First-principles data

| crystal | case | method | remark | electrostatic potential step at 0 V/nm [mV] | electrostatic potential step at 2 V/nm [mV] |
|---|---|---|---|---|---|
| a 4-layer stack of InSe in AbbA BccB AbbA BccB stacking | sites lettered from the bottom, anions in capitals, in an applied vertical field D/ε0, positive upward, atoms held fixed, steps are vacuum above minus below, without the applied field's own drop | HSE06 on r²SCAN+rVV10 geometries | not checked against measurements | 0.3 | 5728.5 |